formula	symmetry	system	theory	remark	surface energy γ [J/m^2]
Cd2HgSSe2	P3m1	(11-20) surface, 10.6 Å film	HISS	doubtful: it includes the strain energy of another functional's geometry	0.32
Pt2CuIn(100)	No. 139	thickness t = 8.1 Å	BLYP	doubtful: it includes the strain energy of another functional's geometry	0.76
Ru2RhCoAl4(11-20)	No. 160	thickness t = 4.2 Å	PBEsol	-	2.54
Ti6CBi2(101)	No. 139	thickness t = 14.5 Å	HSE06	doubtful: it includes the strain energy of another functional's geometry	1.17